Computed values

## ZrCuSi [Pnma]
DFT-r2SCAN results
density: 6.56 g/cm³
energy above competing phases: -33 meV/atom
cohesive energy: 5.46 eV/atom
states at Fermi level: 0.39 per eV per atom

## In₂SnCl₆ (indium tin chloride) [No. 225]
HSEsol results
formation energy: -1.00 eV per atom